{"compound": "B4PAsBiSb", "space_group": "Pm, #6", "method": "HSE06", "volume [Å³/atom]": 15.7}
{"compound": "W3ReS2Se6", "space_group": "Pm, #6", "system": "neutral selenium monovacancy (site 5 of 6), 24-site supercell, all Δμ = 0 relative to the elemental phases", "method": "rVV10", "formation energy [eV]": 1.94}
{"compound": "MgLa2Zn4In3", "space_group": "C222, #21", "system": "lead replacing indium (4-fold site), 1/9 substitution", "method": "HSE06", "substitution energy [eV]": 0.15}
{"compound": "uranium(IV) oxysulfide (UOS)", "space_group": "P4/nmm, #129", "system": "(1 0 0) facet, film thickness 5.6 Å", "method": "PBEsol", "net magnetic moment [μB/atom]": 0.66}
{"compound": "Ga2SiTe", "space_group": "I-42d, #122", "method": "TASK", "remark": "doubtful", "mean electron effective mass [m_e]": 0.18}
{"compound": "Ag3Al5", "space_group": "Cm, #8", "method": "r2SCAN", "density of states within about 0.2 eV of the Fermi level [states/eV per atom]": 0.239}
{"compound": "Ag3Au5Sn", "space_group": "Imm2, #44", "method": "MS-B86bl", "density of states within about 0.4 eV of the Fermi level [states/eV per atom]": 0.282}
{"compound": "K2MgCoH6", "space_group": "P-3, #147", "system": "neutral native hydrogen interstitial, 30-site supercell, all Δμ = 0 relative to the elemental phases", "method": "PBEsol", "formation energy [eV]": -0.28}
{"compound": "K3CaHP2O8", "space_group": "C2/m", "system": "neutral He interstitial, 30-atom cell", "method": "r2SCAN", "calculated widest gap near the Fermi level [eV]": 6.045, "calculated gap between filled and empty levels [eV]": 6.045}
{"compound": "VBiO3", "space_group": "Pnma, #62", "system": "(1 0 0) facet, film thickness 5.6 Å", "method": "HSE12", "net magnetic moment [μB/atom]": 0.40}
{"compound": "Nb2Ru", "space_group": "I4/mmm, #139", "method": "SOGGA", "density of states within about 0.4 eV of the Fermi level [states/eV per atom]": 0.901}
{"compound": "Sc5AsSe5", "space_group": "C2/m, #12", "system": "(0 1 0) facet, film thickness 8.1 Å", "method": "LDA", "density of states within about 0.2 eV of the Fermi level [states/eV per atom]": 0.346}